Calculated properties

RPBE//rev-vdW-DF2 gives the reaction MoCl* → Mo* + Cl* on Si-terminated Mo3Si(110) precovered with 5.9 Si per nm² (1.35 nm² cell) (remark: the surface itself rearranges; the top lies below the separated reactants or products) an activation barrier relative to the adsorbed reactant of 0.39 eV and a ΔE_a,app (covered − clean), with gas-phase reference states of -0.42 eV.

optB88-vdW//rev-vdW-DF2 predicts that the elementary step CH3OH* → CH2OH* + H* on the Al/Cu-terminated θ-CuAl2(101) surface (remark: the same calculation in rev-vdW-DF2 missed its lab check) has an activation barrier relative to the adsorbed reactant of 1.82 eV and a transition-state energy referenced to the vapour-phase reactant of 1.08 eV.